Simulation summary

* elementary step Ru(PF3)5* + * → Ru(PF3)4* + PF3* on Ru(0001): rev-vdW-DF2 (remark: the saddle is mainly another motion than the bond's breaking) Ru-P distance in the transition state (breaking bond) 2.33 Å, magnitude of the transition state's imaginary frequency (rigid slab) 53 cm-1, net Bader charge on the adsorbate in the transition state -0.10 e, zero-point correction to the forward barrier -0.02 eV
* dissociation of adsorbed RuH(PF3)2 into adsorbed RuH(PF3) and adsorbed PF3 on the Ru/Si-terminated (110) surface of CsCl-type RuSi: rev-vdW-DF2 Ru-P distance in the transition state (breaking bond) 2.47 Å, magnitude of the transition state's imaginary frequency (rigid slab) 99 cm-1, net Bader charge on the adsorbate in the transition state -0.83 e, zero-point correction to the forward barrier -0.03 eV
* Ru(PF3)* → Ru* + PF3* step on aluminum-terminated RuAl(100): rev-vdW-DF2 Ru-P distance in the transition state (breaking bond) 3.61 Å, magnitude of the transition state's imaginary frequency (rigid slab) 46 cm-1, net Bader charge on the adsorbate in the transition state -2.15 e, zero-point correction to the forward barrier -0.04 eV